Simulation summary

PBEsol on HSE06 geometries predicts that the point defect Fᵢ in alpha-quartz SiO₂ (charge 0, spin 1/2, about C1 symmetry, nucleus: F with 1 Si at 1.62 Å, part of the defect, 3.64 Å from the atom with the most spin) (remark: in a test radical the isotropic part was over 25% off the all-electron value) has an isotropic ¹⁹F hyperfine coupling constant of 0.38 MHz and an anisotropic ¹⁹F hyperfine constant b (A∥ = a + 2b) of 27.0 MHz.